{"compound": "Sc2InAl2N5", "space_group": "R-3m", "system": "R-3m order with 25% unlike pairs", "method": "PET-OMat-S (machine-learned potential)", "energy measured from that of the R3̄m ordering with an unlike-pair fraction of 0% [meV atom⁻¹]": -17.01}